Simulation summary

According to r2SCAN, AsB (F-43m, cubic) (uniaxial tension along [111] superimposed on a constant hydrostatic tensile stress of 2 GPa, other stress components relaxed, stress and strain relative to the hydrostatic state) has a minimum B–As distance at maximum stress among atoms that are neighbors in the unstrained crystal of 2.09 angstrom and a maximum B–As bond length at peak stress (bonds as defined in the unstrained crystal) of 2.41 angstrom.